DFT results

## cubic HfNH [F-43m]
r²SCAN results
minimum optical phonon frequency ω_min at the Γ point (imaginary modes negative): 388.5 1/cm

## cubic LaRhTe [F-43m]
LDA results
harmonic average of the effective mass of holes over crystal directions: 0.211 m0
Hill-averaged shear modulus G_H: 36.22 GPa
VRH Young's modulus: 97.46 GPa
C11: 185.7 GPa
C12: 64.73 GPa

## tetragonal hafnium silicate (HfSiO4) [I4_1/amd]
PBEsol results
C33: 491.9 GPa
C44: 112.2 GPa
Voigt-Reuss-Hill Poisson ratio ν_VRH: 0.296
longitudinal sound speed in the polycrystalline material: 7.394 km s⁻¹
aggregate shear-wave velocity V_S: 3.982 km s⁻¹
Debye temperature (elastic): 600.7 K

## ScCu2Sn3 [P6/mmm], on the lattice of ScCu2Al3
MS-B86bl results
calculated E_g: 0.0 eV